First-principles data

[LAK on r²SCAN geometries] amorphous InGaZnO4 of low density (5.53 g/cm³), In atom (bonded to 6 O at 2.10 to 2.38 Å), defect-free, quenched sample 1 (remark: such values missed their lab check, which had only other elements; a learned potential made the glass): indium-115 quadrupolar coupling C_Q = -160 MHz